Calculations on *AlClI₂ → *AlI₂ + *Cl on the Al/Ni-terminated NiAl(110) facet with rev-vdW-DF2 (remark: this method puts whole depositions too far uphill; a pose with a barely broken bond is lower) yield a reaction energy (each species adsorbed separately) of 0.27 eV.
With optB88-vdW//r²SCAN+rVV10, we obtain for the reaction O-H* + Si2Cl6 → O-Si(SiCl3)Cl2* + HCl on methylated a-SiO₂ slab modeling SiOCH, bearing 2.8 Si-CH₃ groups and 1.4 OH groups per nm² (1.45 nm² cell) (remark: not checked against measurements; one patch of a glass that a learned potential made; the slab may have a lower form) a reaction energy (from the separated reactants to the adsorbed products) of -0.96 eV, a reaction energy (from the separated reactants to the separated products) of -0.77 eV and a desorption energy of the gaseous product of 0.19 eV.
Calculations on the reaction HfCl4 → HfCl3* + Cl* at a full inhibitor layer of butylphosphonic acid (bound by BuPO3H2 → PC4H10O3* + ½ H2; 5.9 per nm²) on clean Mo(110) (1.54 nm² cell) with r²SCAN+rVV10 (remark: not checked against measurements; a product has no bond to the surface, and might desorb; includes a rearrangement of the surface; the inhibitors move aside, over an unknown barrier) yield a reaction energy (from the separated reactants to the adsorbed products) of -0.17 eV.
With r²SCAN+rVV10, we obtain for the reaction Hf(NEtMe)4 → Hf(NEtMe)3* + NEtMe* (dissociative adsorption) on bare TiN(100) surface (1.16 nm² cell) (remark: not checked against measurements) a reaction energy (from the separated reactants to the product) of -2.41 eV and a reaction energy (from the separated reactants to the product, at the best site found) of -2.64 eV.
With r²SCAN+rVV10//rev-vdW-DF2, we obtain for the reaction AlH3(N(CH3)3)* → AlH3* + N(CH3)3* on Rh(111) (remark: this method puts whole depositions too far uphill; the slab's lower magnetic state isn't used) a reaction energy (each species adsorbed separately) of 0.40 eV.
Calculations on the reaction [C2H5S]* + HfCp(NMe2)3 → NMe2* + [C2H5S]Hf(C5H5)(NMe2)2 (HfCp(NMe2)3 = (cyclopentadienyl)tris(dimethylamido)hafnium) at a full inhibitor layer of ethanethiol (bound by EtSH → C2H5S* + ½ H2; 6.1 per nm²) on clean Cu(111) (1.48 nm² cell) with r²SCAN+rVV10 (remark: not checked against measurements; a surface atom is drawn up, over an unknown barrier; the separated products may be too high) yield a reaction energy (from the separated reactants to the separated products) of 2.25 eV.
With RPBE//rev-vdW-DF2, we obtain for decomposition of adsorbed SiCl₃CH₂CHCH₂ to adsorbed CH₂CHCH₂ and adsorbed SiCl₃ on Co/Si-terminated CoSi₂(110) (remark: not checked against measurements) a reaction energy (each species adsorbed separately) of -0.23 eV.
Calculations on the reaction Ru(tmm)(CO)2* + H2 → Ru(tmm)(CO)2(H2) (which leaves the surface) on amorphous Si3N4 with 4.3 NH2 and 4.3 NH per nm², carrying the product of Ru(tmm)(CO)3 → Ru(tmm)(CO)2* + CO (1.16 nm² cell) with rev-vdW-DF2//r²SCAN+rVV10 (remark: not checked against measurements; its edge-sharing tetrahedra may be unusually reactive; one patch of a glass that a learned potential made; the slab has a lower form) yield a reaction energy (from the separated reactants to the adsorbed products) of 0.15 eV, a reaction energy (from the separated reactants to the separated products) of 0.76 eV and a desorption energy of the gaseous product of 0.61 eV.